Crystal	Case	Method	Remark	¹¹⁵In C_Q [MHz]	Electric-field-gradient (EFG) asymmetry η
a-In-Zn-O (cation ratio In:Zn = 5:1)	In atom (bonded to 5 O; 3.78 Å from the defect) at an O vacancy (charge 0; the missing O was bonded to 3 In; nearest metals In at 1.6 Å, In at 1.9 Å, In at 2.1 Å, In at 3.6 Å and In at 3.6 Å)	r2SCAN	such values missed their lab check, which had only other elements; a learned potential made the glass	232	0.25